First-principles data

| formula | method | remark | surface reaction energy ΔE, each adsorbate in its own cell [eV] |
|---|---|---|---|
| CH3C(C)CHC* → CH2C(C)CHC* + H* on Ru(0001) | RPBE//rev-vdW-DF2 | not checked against measurements | 0.16 |